compound	system	theory	remark	energy relative to the mean of the two neighbouring charge states (positive if this form is never stable) [eV]
amorphous InGaZnO4	O vacancy (charge +1; the missing O was bonded to 1 In, 1 Ga and 1 Zn; nearest metals Ga at 1.7 Å, Zn at 2.1 Å, In at 2.2 Å, Zn at 2.8 Å and Zn at 3.0 Å)	hybrid DFT (HSE06)	not checked against measurements; a learned potential made the glass	0.84
non-crystalline In–Ga–Zn oxide with [In]:[Ga]:[Zn] = 1:1:2	O vacancy (charge +1; the missing O was bonded to 2 In and 2 Zn; nearest metals In at 2.0 Å, Zn at 2.0 Å, In at 2.5 Å, Zn at 2.6 Å and Zn at 3.5 Å)	hybrid DFT (HSE06)	not checked against measurements; a learned potential made the glass	0.35
non-crystalline In–Ga–Zn oxide with [In]:[Ga]:[Zn] = 5:1:3	O vacancy (charge +1; the missing O was bonded to 3 In and 1 Zn; nearest metals Zn at 1.8 Å, In at 2.1 Å, In at 2.2 Å, In at 2.8 Å and Zn at 3.0 Å)	hybrid DFT (HSE06)	not checked against measurements; a learned potential made the glass; it may ionize in a larger cell	0.69
amorphous In-Ga-Zn oxide (In:Ga:Zn = 1:3:2)	O vacancy (charge +1; the missing O was bonded to 3 Ga; nearest metals Ga at 1.7 Å, Ga at 1.9 Å, Ga at 2.2 Å, Ga at 3.4 Å and Ga at 3.5 Å)	hybrid DFT (HSE06)	not checked against measurements; a learned potential made the glass	1.07